First-principles data

When W(Ga) in cubic gallium arsenide (charge 0, spin 1/2, about D2d symmetry, nucleus: As with 1 W at 2.45 Å and 3 Ga at 2.47 Å, 2.45 Å from the atom with the most spin, mean of 4 alike) is calculated with HSE06 (remark: the ground state is unsure; the isotropic part lacks core polarization; in a test radical the isotropic part was over 25% off the all-electron value), the smallest-magnitude principal value of the ⁷⁵As hyperfine tensor is -44.0 MHz, the principal HFCC A(⁷⁵As), intermediate in magnitude is -48.7 MHz and the largest-magnitude principal value of the ⁷⁵As hyperfine tensor is -58.7 MHz.